Calculated properties

| Formula | Symmetry | Case | Method | Average outward displacement of the defect's nearest neighbors [Å] | Largest displacement of a host atom [Å] |
|---|---|---|---|---|---|
| MnPtSb | F-43m | neutral Pt vacancy, 24-atom cell | r2SCAN | -0.104 | 0.136 |
| InAl3N4 | P3m1 | neutral N vacancy (site 1 of 4), 32-atom cell | PBEsol | 0.000 | 0.068 |
| Mg₂Zr₃O₈ | P6₃mc | neutral zirconium antisite on the magnesium site (4-fold site), calculated in a cell of 26 atoms | r2SCAN | -0.021 | 0.363 |
| Zr₂RuC | P6₃/mmc | neutral carbon monovacancy, calculated in a cell of 32 atoms | r2SCAN | 0.071 | 0.072 |
| rhombohedral KNbO3 | R3m | neutral Nb vacancy, 35-atom cell | PBE | 0.279 | 0.527 |
| Cs2ClBr | P4/mmm | neutral Br vacancy, under +1.2% of biaxial strain in the (001) plane, 32-atom cell | PBEsol | 0.003 | 0.013 |
| Pb₃ZrTi₂O₉ | Cm | neutral oxygen monovacancy (site 5 of 6), calculated in a cell of 30 atoms | PBEsol | 0.114 | 0.264 |
| Hg₂ZnTe₃ | C2 | neutral zinc antisite on the mercury site, calculated in a cell of 24 atoms | PBEsol | -0.189 | 0.217 |
| α-VSO₅ | - | neutral oxygen monovacancy (1-fold site), calculated in a cell of 28 atoms | r2SCAN | 0.621 | 0.621 |
| GeSi5N8 | I-4 | neutral Ge-on-Si antisite (site 1 of 2), 28-atom cell | PBEsol | 0.087 | 0.091 |
| SnHfNb2S8 | P3m1 | neutral S vacancy (site 2 of 8), 48-atom cell | PBE+D3(BJ) | 0.019 | 0.029 |
| YScInN₃ | P3m1 | neutral nitrogen monovacancy (site 4 of 6), calculated in a cell of 36 atoms | PBEsol | 0.128 | 0.134 |